Crystal & Space group & Method & Result \\
\hline
tetragonal Ba₂Ga₃Te₆O₁₆F₅ & P4/mbm & r2SCAN meta-GGA & minimum gallium–fluorine bond distance d_min 1.88 Å; minimum tellurium–oxygen bond distance d_min 1.88 Å; minimum gallium–oxygen bond distance d_min 1.91 Å; minimum tellurium–fluorine bond distance d_min 2.51 Å; minimum barium–fluorine bond distance d_min 2.63 Å \\
Ag7Au3Zn & P3m1 & r2SCAN meta-GGA & minimum gold–zinc bond distance d_min 2.74 Å; Ag–Ag nearest-neighbor distance 2.83 Å; minimum silver–gold bond distance d_min 2.83 Å \\